Formula, Symmetry, Method, Result
Ir4SnBi12, "Im-3, cubic", r2SCAN+rVV10, tin electric field gradient (V_zz) 0.00 ×10²¹ V/m²; bismuth electric field gradient (V_zz) -38.7 ×10²¹ V/m²; bismuth electric field gradient (EFG) asymmetry parameter 0.82; magnitude of e²qQ/h at the Bi site 395 MHz; highest-frequency Bi NQR line 62.1 MHz
olivine-type LiNiAsO4, -, r2SCAN+U, number of electrons in occupied 3d states per Ni atom 8.2; centre of gravity of the occupied Ni 3d states with respect to the top of the valence band -2.10 eV; number of electrons in occupied 4s states per As atom 0.6; centre of gravity of the occupied As 4s states with respect to the top of the valence band -8.55 eV; number of electrons in occupied 4p states per As atom 1.2; centre of gravity of the occupied As 4p states with respect to the top of the valence band -4.95 eV
MgZr2Al, "P4/mmm, tetragonal", r²SCAN, real part ε_1 of the complex permittivity for 633 nm light -0.82; imaginary dielectric function ε_2(633 nm) 17
NiPt3, "Pmm2, orthorhombic", r²SCAN, closest Ni–Pt contact distance 2.67 Å; d_NN(Pt–Pt) 2.69 Å